When Sr2Ag3InSn4 (P-4m2) is calculated with r²SCAN, the mean Bader charge (Sr) is 1.42 e, the mean Bader charge (Ag) is -0.53 e, the mean Bader charge (In) is 0.12 e and the mean Bader charge (Sn) is -0.35 e.
When CaZrFe4Si4 (P4/mmm) is calculated with r²SCAN, the mean Bader charge (Ca) is 1.32 e, the mean Bader charge (Zr) is 1.64 e, the mean Bader charge (Fe) is 0.04 e and the mean Bader charge (Si) is -0.78 e.
When YSc3Fe8 (R3m) is calculated with r²SCAN, the mean Bader basin volume (Y) is 14.7 Å³, the mean Bader basin volume (Sc) is 11.3 Å³ and the mean Bader basin volume (Fe) is 16.6 Å³.
When Pd6CuSn (P4/mmm) is calculated with r²SCAN, the electrons per atom (filled shells, Sn 5p) is 2.4 and the band centre from the Fermi level (filled shells, Sn 5p) is -4.25 eV.
When MgCd4S5 (I-4) is calculated with r2SCAN+rVV10, the mean Bader charge (Mg) is 1.67 e, the mean Bader charge (Cd) is 0.93 e and the mean Bader charge (S) is -1.08 e.
We ran r²SCAN on Sc3ZnC (Pm-3m) and found that its energy of formation is -0.5 eV per atom.
We ran r2SCAN+rVV10 shifted to the HSE06 gap on RbCdInCl6 (P312) and found that its onset of direct absorption at 1 per μm is 5.36 eV, its theoretical onset above band gap is 0.31 eV, its onset of direct absorption at 10 per μm is 5.77 eV, its direct absorption at 589 nm is 0.00 per μm and its efficiency of an ideal solar cell 0.5 μm thick by direct absorption is 0.0 %.
We ran r²SCAN on Y2ZnGa3 (Pmm2) and found that its electrons per atom (filled shells, Ga 4p) is 2.5 and its band centre from the Fermi level (filled shells, Ga 4p) is -2.72 eV.